First-principles data

- monoclinic Sr2CrB2O6 (C2/m, No. 12): r2SCAN+rVV10 K0 87 GPa